Simulation summary

[r²SCAN+U+rVV10] NiCeCl₆ (P3̄1m, No. 162): Cl NQCC (absolute value) = 15.0 MHz, position of the highest-frequency peak in the chlorine NQR spectrum = 8.57 MHz
[DFT (r2SCAN)] AlNaSeS (I2₁2₁2₁, No. 24): Al NQCC (absolute value) = 3.74 MHz, position of the highest-frequency peak in the aluminum NQR spectrum = 1.01 MHz, Vzz(Se) = 13.4 ×10²¹ V/m², Se quadrupolar asymmetry parameter ηQ = 0.67, Vzz(S) = 6.84 ×10²¹ V/m², S quadrupolar asymmetry parameter ηQ = 0.89
[r²SCAN+U] MnNaBO₃ (C2/c, No. 15): Mn NQCC (absolute value) = 17.7 MHz, position of the highest-frequency peak in the manganese NQR spectrum = 4.84 MHz, Vzz(B) = 2.66 ×10²¹ V/m², B quadrupolar asymmetry parameter ηQ = 0.03, B NQCC (absolute value) = 2.61 MHz, position of the highest-frequency peak in the boron NQR spectrum = 1.30 MHz
[DFT (r2SCAN)] AlAu₂CaSi (I4̄m2, No. 119): Al NQCC (absolute value) = 5.17 MHz, position of the highest-frequency peak in the aluminum NQR spectrum = 1.55 MHz, Vzz(Si) = -1.02 ×10²¹ V/m², Si quadrupolar asymmetry parameter ηQ = 0.00
[DFT (r2SCAN)] InZnPdMg (Pmmm, No. 47): Pd NQCC (absolute value) = 31.7 MHz, position of the highest-frequency peak in the palladium NQR spectrum = 9.48 MHz, Vzz(Zn) = 1.11 ×10²¹ V/m², Zn quadrupolar asymmetry parameter ηQ = 0.73, Zn NQCC (absolute value) = 3.27 MHz, position of the highest-frequency peak in the zinc NQR spectrum = 0.906 MHz
[r²SCAN+rVV10] HfSe₂S (P2₁/m, No. 11): S NQCC (absolute value) = 3.00 MHz, position of the highest-frequency peak in the sulfur NQR spectrum = 1.71 MHz
[r²SCAN+U] K3Cu2MgF9 (Pmmm): Mg NQCC (absolute value) = 4.44 MHz, position of the highest-frequency peak in the magnesium NQR spectrum = 1.28 MHz
[DFT (r2SCAN)] InIr₅Sc₂B₂ (P4/mbm, No. 127): In NQCC (absolute value) = 140 MHz, position of the highest-frequency peak in the indium NQR spectrum = 23.4 MHz, Vzz(B) = 0.43 ×10²¹ V/m², B quadrupolar asymmetry parameter ηQ = 0.80, B NQCC (absolute value) = 0.423 MHz, position of the highest-frequency peak in the boron NQR spectrum = 0.233 MHz
[DFT (r2SCAN)] HfMnGe (P-62m): Mn NQCC (absolute value) = 7.05 MHz, position of the highest-frequency peak in the manganese NQR spectrum = 1.93 MHz
[r²SCAN+U+rVV10] Sn₂CrInCl₈ (P1̄, No. 2): Cr NQCC (absolute value) = 9.48 MHz, position of the highest-frequency peak in the chromium NQR spectrum = 4.76 MHz, Vzz(Sn) = -8.67 ×10²¹ V/m², Sn quadrupolar asymmetry parameter ηQ = 0.22
[r²SCAN+rVV10] C₁₄H₁₉NO₃S (P1̄, No. 2): S NQCC (absolute value) = 5.67 MHz, position of the highest-frequency peak in the sulfur NQR spectrum = 2.87 MHz
[DFT (r2SCAN)] Ru₂CaBa₃O₉ (P6₃/mmc, No. 194): Ru NQCC (absolute value) = 3.35 MHz, position of the highest-frequency peak in the ruthenium NQR spectrum = 1.01 MHz
[DFT (r2SCAN)] NbZr₃Hf₃N₈ (R3̄m, No. 166): Zr NQCC (absolute value) = 4.24 MHz, position of the highest-frequency peak in the zirconium NQR spectrum = 1.27 MHz, Vzz(Nb) = 0.72 ×10²¹ V/m², Nb quadrupolar asymmetry parameter ηQ = 0.00, Nb NQCC (absolute value) = 5.60 MHz, position of the highest-frequency peak in the niobium NQR spectrum = 0.933 MHz
[r²SCAN+U] Cu2NiO3 (Pmmn): Ni NQCC (absolute value) = 15.7 MHz, position of the highest-frequency peak in the nickel NQR spectrum = 7.89 MHz
[r²SCAN+rVV10] CdH2SCl2 (Cmc21): Cl NQCC (absolute value) = 16.0 MHz, position of the highest-frequency peak in the chlorine NQR spectrum = 8.15 MHz
[DFT (r2SCAN)] AgPtMgSr (R3m, No. 160): Mg NQCC (absolute value) = 12.9 MHz, position of the highest-frequency peak in the magnesium NQR spectrum = 3.86 MHz, Vzz(Ag) = 8.25 ×10²¹ V/m², Ag quadrupolar asymmetry parameter ηQ = 0.00
[r²SCAN+rVV10] InCuSrTe₃ (P2₁/m, No. 11): Cu NQCC (absolute value) = 8.14 MHz, position of the highest-frequency peak in the copper NQR spectrum = 4.50 MHz, Vzz(In) = -7.58 ×10²¹ V/m², In quadrupolar asymmetry parameter ηQ = 0.13, In NQCC (absolute value) = 141 MHz, position of the highest-frequency peak in the indium NQR spectrum = 23.5 MHz
[r²SCAN+U] U₂BaNa₂O₇ (I4/mmm, No. 139): Ba NQCC (absolute value) = 15.8 MHz, position of the highest-frequency peak in the barium NQR spectrum = 7.92 MHz
[DFT (r2SCAN)] FrBe2(BO3)F2 (R32): O NQCC (absolute value) = 3.78 MHz, position of the highest-frequency peak in the oxygen NQR spectrum = 1.07 MHz, Vzz(F) = 5.56 ×10²¹ V/m², F quadrupolar asymmetry parameter ηQ = 0.00
[r²SCAN+rVV10] C₂H₈BrN (C2/c, No. 15): Br NQCC (absolute value) = 33.9 MHz, position of the highest-frequency peak in the bromine NQR spectrum = 17.1 MHz
[DFT (r2SCAN)] VTi₈Sb₂ (Immm, No. 71): Sb NQCC (absolute value) = 67.8 MHz, position of the highest-frequency peak in the antimony NQR spectrum = 18.9 MHz
[DFT (r2SCAN)] PtPdNi₂Mn (P2₁/m, No. 11): Pd NQCC (absolute value) = 6.99 MHz, position of the highest-frequency peak in the palladium NQR spectrum = 2.03 MHz
[r²SCAN+rVV10] KHgBrF2 (P21/m): Br NQCC (absolute value) = 287 MHz, position of the highest-frequency peak in the bromine NQR spectrum = 143 MHz
[DFT (r2SCAN)] Cu₂Pd₄B (C2/m, No. 12): B NQCC (absolute value) = 0.299 MHz, position of the highest-frequency peak in the boron NQR spectrum = 0.149 MHz
[r²SCAN+rVV10] ZnPb₂O₂Br₂ (C2/m, No. 12): Br NQCC (absolute value) = 38.4 MHz, position of the highest-frequency peak in the bromine NQR spectrum = 19.2 MHz
[r²SCAN+U] Cs₂MnC₂O₆ (R3̄m, No. 166): O NQCC (absolute value) = 8.34 MHz, position of the highest-frequency peak in the oxygen NQR spectrum = 2.23 MHz
[r²SCAN+rVV10] SrZnSb2 (P4/nmm): Zn NQCC (absolute value) = 3.97 MHz, position of the highest-frequency peak in the zinc NQR spectrum = 1.19 MHz
[DFT (r2SCAN)] Ag₆MgSr₂ (P3̄m1, No. 164): Mg NQCC (absolute value) = 0.990 MHz, position of the highest-frequency peak in the magnesium NQR spectrum = 0.297 MHz, Vzz(Ag) = -4.46 ×10²¹ V/m², Ag quadrupolar asymmetry parameter ηQ = 0.33
[r²SCAN+rVV10] C₁₂H₁₆Br₂MnN₈ (C2/c, No. 15): Br NQCC (absolute value) = 60.6 MHz, position of the highest-frequency peak in the bromine NQR spectrum = 30.8 MHz
[r²SCAN+rVV10] RuCaLi₂Cl₈ (P1̄, No. 2): Ca NQCC (absolute value) = 3.07 MHz, position of the highest-frequency peak in the calcium NQR spectrum = 0.630 MHz, Vzz(Ru) = 15.3 ×10²¹ V/m², Ru quadrupolar asymmetry parameter ηQ = 0.49, Ru NQCC (absolute value) = 170 MHz, position of the highest-frequency peak in the ruthenium NQR spectrum = 48.9 MHz
[DFT (r2SCAN)] Ni2VGa (P4/mmm): V NQCC (absolute value) = 0.642 MHz, position of the highest-frequency peak in the vanadium NQR spectrum = 0.138 MHz, Vzz(Ga) = -1.65 ×10²¹ V/m², Ga quadrupolar asymmetry parameter ηQ = 0.00, Ga NQCC (absolute value) = 6.82 MHz, position of the highest-frequency peak in the gallium NQR spectrum = 3.41 MHz
[DFT (r2SCAN)] AlCuLaSi₂ (I4̄m2, No. 119): Cu NQCC (absolute value) = 10.5 MHz, position of the highest-frequency peak in the copper NQR spectrum = 5.26 MHz, Vzz(Al) = -1.16 ×10²¹ V/m², Al quadrupolar asymmetry parameter ηQ = 0.00, Al NQCC (absolute value) = 4.11 MHz, position of the highest-frequency peak in the aluminum NQR spectrum = 1.23 MHz